r2SCAN gives SnGeO3 (R-3, no. 148) a crystal density of 5.15 g/cc, an energy relative to competing phases of 1 meV/atom and an atomization energy per atom of 4.80 eV per atom.
r2SCAN gives PrFeN2 (Cmcm) a modulus of rigidity (G) of 83 GPa and a tensile modulus of 212 GPa.